First-principles data

We ran HSE on Be$_{3}$Zr$_{2}$O$_{7}$ (space group P$\bar{4}$2$_{1}$m, #113) and found that its calculated VBM–CBM gap is 5.37 eV. When NiIn$_{2}$O$_{5}$ (space group C2/m, #12) is calculated with r2SCAN+U, the calculated VBM–CBM gap is 1.21 eV. When Hf$_{3}$ReOs$_{3}$Ir$_{9}$ (space group Fm$\bar{3}$m, #225) is calculated with HSE, the calculated VBM–CBM gap is 0.00 eV. We ran r²SCAN on ilmenite-type zinc metagermanate and found that its calculated VBM–CBM gap is 3.12 eV. When MoGe2P6 (space group P-1) is calculated with HSE, the calculated VBM–CBM gap is 0.59 eV. We ran r2SCAN+rVV10 on Cu$_{9}$CoO$_{5}$ (space group P2/c, #13) and found that its calculated VBM–CBM gap is 0.68 eV. When HfTi$_{3}$O$_{5}$ (space group P$\bar{1}$, #2) is calculated with r2SCAN+U, the calculated VBM–CBM gap is 0.21 eV. When CsHgF$_{2}$ (space group P4/nmm, #129) is calculated with GW (G₀W₀@r2SCAN), the calculated VBM–CBM gap is 2.25 eV.